Simulation summary

Compound & Theory & Remark & Seebeck coefficient α (T = 300 K) [μV/K] \\
\hline
Ta40W40Si20 glass & r²SCAN & a learned potential made the glass; not converged & 2.1 \\